Simulation summary

SrF2 (strontium difluoride) in Fm-3m, no. 225, fluorite structure, (001)[100] shear, other stress components relaxed by r2SCAN → strain normal to the shear plane at 21% shear strain 1.1 %, strain normal to the shear plane at 24.5% shear strain 1.7 %
MgAl2O4 (magnesium aluminium oxide) in Fd-3m, no. 227, spinel structure, shear on (111) along [11-2], other stresses relaxed by r2SCAN (remark: past the first instability in r2SCAN) → strain normal to the shear plane at 35% shear strain -0.8 %, strain normal to the shear plane at 38.5% shear strain -0.7 %, strain normal to the shear plane at 42% shear strain -0.5 %, strain normal to the shear plane at 45.5% shear strain 0.0 %, strain normal to the shear plane at 49% shear strain 0.9 %, strain normal to the shear plane at 50.7% shear strain 1.5 %
KTaO3 (potassium tantalum oxide) in Pm-3m, no. 221, Pm-3m perovskite, shear plane (001), shear direction [110], all other stresses zero by r2SCAN (remark: past the first instability in r2SCAN) → strain normal to the shear plane at 28% shear strain 1.1 %, strain normal to the shear plane at 31.5% shear strain 1.8 %, strain normal to the shear plane at 35% shear strain 2.9 %, strain normal to the shear plane at 38.5% shear strain 4.5 %, strain normal to the shear plane at 42% shear strain 6.6 %, strain normal to the shear plane at 45.5% shear strain 9.1 %
Co (cobalt metal) in P63/mmc, no. 194, (0001) equi-biaxial tensile straining with free Poisson relaxation perpendicular to the plane by PBEsol → ε⊥ at biaxial strain ε∥ = 0.8% -0.4 %, ε⊥ at biaxial strain ε∥ = 2% -1.1 %, ε⊥ at biaxial strain ε∥ = 4% -2.2 %, ε⊥ at biaxial strain ε∥ = 6% -3.3 %, ε⊥ at biaxial strain ε∥ = 8% -4.6 %, ε⊥ at biaxial strain ε∥ = 10% -6.1 %
Si in P63/mmc, hexagonal-diamond structure, in shear on (10-10) along [-12-10], other stresses relaxed by r2SCAN → strain normal to the shear plane at 21% shear strain 1.7 %, strain normal to the shear plane at 24.5% shear strain 1.8 %, strain normal to the shear plane at 28% shear strain 1.7 %, strain normal to the shear plane at 31.5% shear strain 1.4 %
GeTe (germanium(II) telluride) in R3m, no. 160, polar rhombohedral structure, in biaxial tension in (11-20), equal strains in the plane, free along its normal by r2SCAN (remark: past the first instability in r2SCAN) → ε⊥ at biaxial strain ε∥ = 8% -3.4 %, ε⊥ at biaxial strain ε∥ = 10% -4.2 %, ε⊥ at biaxial strain ε∥ = 12% -5.1 %, ε⊥ at biaxial strain ε∥ = 14% -5.9 %, ε⊥ at biaxial strain ε∥ = 16% -6.6 %
Pt2Si (diplatinum silicide) in I4/mmm, no. 139, fully relaxed (011)[100] shear deformation by r2SCAN → strain normal to the shear plane at 8.3% shear strain 0.1 %
NbN in Fm-3m, in shear on (110) along [001], other stresses relaxed by r2SCAN (remark: in r2SCAN the structure is unstable, or nearly so, even before it's strained) → strain normal to the shear plane at 15.8% shear strain 0.7 %, strain normal to the shear plane at 17.5% shear strain 0.7 %, strain normal to the shear plane at 21% shear strain 0.5 %, strain normal to the shear plane at 24.5% shear strain 0.1 %, strain normal to the shear plane at 28% shear strain -0.5 %, strain normal to the shear plane at 31.5% shear strain -1.1 %
SiO2 (silicon(IV) oxide) in P41212, no. 92, α-cristobalite, shear on (011) along [100], other stresses relaxed by r2SCAN → strain normal to the shear plane at 1.4% shear strain 0.0 %, strain normal to the shear plane at 3.5% shear strain 0.0 %, strain normal to the shear plane at 7% shear strain -0.2 %, strain normal to the shear plane at 10.5% shear strain -0.5 %, strain normal to the shear plane at 14% shear strain -0.9 %, strain normal to the shear plane at 17.5% shear strain -1.4 %
TiAl (titanium monoaluminide) in P4/mmm, no. 123, L1_0 structure, equibiaxial tension in the (001) plane, stress-free along the normal by r2SCAN (remark: run without spin, though a magnetic state lies lower at the highest stress) → ε⊥ at biaxial strain ε∥ = 0.8% -0.8 %, ε⊥ at biaxial strain ε∥ = 2% -2.0 %, ε⊥ at biaxial strain ε∥ = 4% -4.4 %, ε⊥ at biaxial strain ε∥ = 6% -6.9 %
Si2N2O (disilicon dinitride oxide) in Cmc21, no. 36, Si2N2O-type (a > b > c), shear in the [001] direction on the (100) plane, remaining stresses relaxed to zero by r2SCAN → strain normal to the shear plane at 1.4% shear strain 0.0 %, strain normal to the shear plane at 3.5% shear strain 0.0 %, strain normal to the shear plane at 7% shear strain -0.2 %, strain normal to the shear plane at 10.5% shear strain -0.4 %, strain normal to the shear plane at 14% shear strain -0.6 %, strain normal to the shear plane at 17.5% shear strain -0.9 %
ZrSi2 (zirconium disilicide) in Cmcm, no. 63, C49 structure with c < a < b, shearing of (010) planes toward [001], other stresses fully relaxed by r2SCAN → strain normal to the shear plane at 1.4% shear strain 0.0 %, strain normal to the shear plane at 3.5% shear strain 0.1 %, strain normal to the shear plane at 7% shear strain 0.4 %, strain normal to the shear plane at 10.5% shear strain 1.0 %, strain normal to the shear plane at 14% shear strain 1.8 %, strain normal to the shear plane at 15.8% shear strain 2.3 %
GaAs in F-43m, ordered alloy with P on 1 of 8 As sites, neutral Ga8As7P cell of symmetry F-43m, in shear on (111) along [11-2], other stresses relaxed by r2SCAN → strain normal to the shear plane at 42% shear strain -1.5 %, strain normal to the shear plane at 45.5% shear strain -1.8 %, strain normal to the shear plane at 49% shear strain -2.2 %
GaSb (gallium(III) antimonide) in F-43m, no. 216, shear plane (111), shear direction [11-2], constant isotropic confining pressure 4 GPa, all other stresses relaxed, stress and strain zeroed after pressurization by r2SCAN → strain normal to the shear plane at 1.4% shear strain 0.0 %, strain normal to the shear plane at 3.5% shear strain 0.0 %, strain normal to the shear plane at 7% shear strain 0.1 %, strain normal to the shear plane at 10.5% shear strain 0.1 %, strain normal to the shear plane at 14% shear strain 0.1 %, strain normal to the shear plane at 17.5% shear strain 0.1 %